Computed values

1. SnGeSb<sub>4</sub>Te<sub>8</sub>, two-dimensional (2D) nanosheet: DFT-HSE06 EA 4.19 eV
2. ZrS<sub>2</sub>, two-dimensional (2D) nanosheet, +2% biaxial strain in its plane: DFT-PBE EA 5.17 eV
3. SnBi2Te4, sheet: DFT (LDA) EA 4.72 eV
4. ordered TlCl<sub>0.5</sub>I<sub>0.5</sub>, two-dimensional (2D) nanosheet, +3% biaxial strain in its plane: HSE06@PBE (remark: doubtful) EA 2.71 eV
5. CdI2, sheet, +1.6% biaxial strain in its plane: DFT (LDA) EA 4.12 eV
6. BN, two-dimensional (2D) nanosheet: PBE0@PBE EA 0.68 eV
7. Bi<sub>2</sub>InSbTe<sub>6</sub>, two-dimensional (2D) nanosheet: MS2 (remark: doubtful) EA 4.72 eV
8. HfTiS<sub>2</sub>Se<sub>2</sub>, two-dimensional (2D) nanosheet, +0.8% biaxial strain in its plane: DFT-PBEsol EA 5.52 eV
9. CrMoO<sub>6</sub>, two-dimensional (2D) nanosheet, -1% biaxial strain in its plane: LDA+U (remark: doubtful) EA 7.63 eV
10. CdH<sub>2</sub>O<sub>2</sub>, two-dimensional (2D) nanosheet: DFT-PBEsol EA 2.09 eV
11. GeBiSbTe4, sheet, +1.2% biaxial strain in its plane: DFT-HSE06 (remark: doubtful) EA 5.11 eV
12. RuPO3, sheet: DFT-r2SCAN (remark: doubtful) EA 4.92 eV
13. WMo<sub>2</sub>S<sub>6</sub>, two-dimensional (2D) nanosheet: RPBE+SOC EA 4.20 eV
14. ordered In<sub>0.75</sub>Ga<sub>0.25</sub>Te, two-dimensional (2D) nanosheet, on the lattice of In3GaSe4: r²SCAN+D3(BJ) (remark: doubtful) EA 3.80 eV
15. In4SSe2Te3, sheet: HSE06@PBE (remark: doubtful) EA 4.02 eV
16. Tl<sub>3</sub>Ga<sub>3</sub>Se<sub>4</sub>Te<sub>2</sub>, two-dimensional (2D) nanosheet: HSE06@PBE (remark: doubtful) EA 4.88 eV
17. ZrPtS<sub>2</sub>Se<sub>2</sub>, two-dimensional (2D) nanosheet: DFT (LDA) (remark: doubtful) EA 4.95 eV
18. PbSnO<sub>2</sub>, two-dimensional (2D) nanosheet, -0.75% uniaxial strain along a shortest lattice vector: DFT-PBEsol (remark: doubtful) EA 3.16 eV
19. AlGa<sub>2</sub>Sb<sub>3</sub>S<sub>9</sub>, two-dimensional (2D) nanosheet: DFT-r2SCAN (remark: doubtful) EA 5.01 eV
20. ZrNCl, two-dimensional (2D) nanosheet, -0.75% uniaxial strain in its plane, at right angles to a shortest lattice vector: DFT-r2SCAN EA 4.73 eV
21. WMoSe<sub>2</sub>Te<sub>2</sub>, two-dimensional (2D) nanosheet: DFT-PBE EA 3.66 eV
22. InB<sub>2</sub>N<sub>3</sub>, two-dimensional (2D) nanosheet, +1.5% uniaxial strain in its plane, at right angles to a shortest lattice vector: LAK EA 1.81 eV
23. BiSb<sub>3</sub>S<sub>3</sub>Te<sub>3</sub>, two-dimensional (2D) nanosheet, +1.5% biaxial strain in its plane: DFT-HSE06 (remark: doubtful) EA 4.32 eV
24. AlN, sheet: DFT-PBE EA 1.94 eV
25. WS<sub>2</sub>, two-dimensional (2D) nanosheet: DFT-PBEsol EA 3.76 eV
26. SnBiSbTe4, sheet: DFT-PBEsol EA 4.32 eV
27. BiSbSeTe<sub>2</sub>, two-dimensional (2D) nanosheet, +3% uniaxial strain along a shortest lattice vector, other dimensions held: DFT-PBE EA 4.64 eV
28. AlCl3, 2D slab, in-plane ε_xx = ε_yy = +2%: HSE06@PBE EA 2.27 eV
29. GeBi<sub>2</sub>SeTe<sub>3</sub>, two-dimensional (2D) nanosheet: HSE06@PBE (remark: doubtful) EA 4.19 eV
30. CdZnCl4, sheet, +2.4% biaxial strain in its plane: DFT-PBE EA 4.09 eV
31. TeMoO<sub>6</sub>, two-dimensional (2D) nanosheet: PBEsol+SOC (remark: doubtful) EA 7.99 eV
32. ordered Sb<sub>2</sub>Se<sub>1.5</sub>Te<sub>1.5</sub>, two-dimensional (2D) nanosheet, -3% biaxial strain in its plane: DFT-PBE EA 4.46 eV